We ran r2SCAN+rVV10 shifted to the HSE06 gap on LiInSnSe₄ (I-4, no. 82) and found that its RI (long-wavelength limit) is 2.49, its ε_inf is 6.19, its refractive index at a wavelength of 589 nm is 2.75, its long-wavelength birefringence is 0.035, its refractive-index anisotropy at 589 nm is 0.018 and its direct absorption edge (α = 1 μm⁻¹) is 2.37 eV. We ran r2SCAN shifted to the HSE06 gap on AmZrO₃ (Pnma, no. 62) and found that its RI (long-wavelength limit) is 2.64, its ε_inf is 7.00, its refractive index at a wavelength of 589 nm is 3.16, its long-wavelength birefringence is 0.059, its refractive-index anisotropy at 589 nm is 0.103 and its direct absorption edge (α = 1 μm⁻¹) is 1.58 eV. We ran r2SCAN+U shifted to the HSE06 gap on Ba₂AlMoO₆ (C2/m, no. 12) and found that its RI (long-wavelength limit) is 2.20, its ε_inf is 4.83, its refractive index at a wavelength of 589 nm is 2.28, its long-wavelength birefringence is 0.086, its refractive-index anisotropy at 589 nm is 0.179 and its direct absorption edge (α = 1 μm⁻¹) is 1.78 eV. When Cs₃SnF₇ (P4/mbm, no. 127) is calculated with r2SCAN shifted to the HSE06 gap, the RI (long-wavelength limit) is 1.49, the ε_inf is 2.21, the refractive index at a wavelength of 589 nm is 1.50, the long-wavelength birefringence is 0.004, the refractive-index anisotropy at 589 nm is 0.004 and the Abbe number (νd) is 83. When FrLuPo₂ (R-3m, no. 166) is calculated with r2SCAN shifted to the HSE06 gap+SOC, the RI (long-wavelength limit) is 2.87, the ε_inf is 8.24, the refractive index at a wavelength of 589 nm is 3.54, the long-wavelength birefringence is 0.103, the refractive-index anisotropy at 589 nm is 0.864 and the direct absorption edge (α = 1 μm⁻¹) is 1.13 eV. When HgGa4Sb4Te (R3m) is calculated with r2SCAN+rVV10 shifted to the HSE06 gap, the RI (long-wavelength limit) is 3.73, the ε_inf is 13.9, the refractive index at a wavelength of 589 nm is 4.68, the long-wavelength birefringence is 0.031, the refractive-index anisotropy at 589 nm is 0.537 and the direct absorption edge (α = 1 μm⁻¹) is 0.71 eV. When C₁₀H₁₂CuN₄O₄ (P2₁/c, no. 14) is calculated with r2SCAN+rVV10 shifted to the HSE06 gap, the RI (long-wavelength limit) is 1.65, the ε_inf is 2.71, the refractive index at a wavelength of 589 nm is 1.67, the long-wavelength birefringence is 0.156, the refractive-index anisotropy at 589 nm is 0.167 and the Abbe number (νd) is 45. When Rb₂CdPH (P2₁/m, no. 11) is calculated with r2SCAN+rVV10 shifted to the HSE06 gap, the RI (long-wavelength limit) is 2.29, the ε_inf is 5.24, the refractive index at a wavelength of 589 nm is 2.63, the long-wavelength birefringence is 0.380, the refractive-index anisotropy at 589 nm is 0.618 and the direct absorption edge (α = 1 μm⁻¹) is 2.53 eV.